DFT results

We ran r2SCAN on r2SCAN+rVV10 geometries on a surface Rh atom (bonded to 9 Rh, and to Cl and Hf of the adsorbate; 0.1 Å above the adsorbate-free surface's top heavy atom; one of 2 alike) beside intact adsorbed HfCl4 on adsorbate-free Rh(111) (adsorbed at a surface density of 1.01 × 10¹⁴ per cm²) and found that its Bader effective charge of rhodium in the ground state is -0.02 e, its Q$_{Bader}$ of Rh (final state, incl. core-hole charge) is -0.12 e and its spread of the Rh 3d5/2 initial-state shifts across like atoms (highest minus lowest) is 0.06 eV.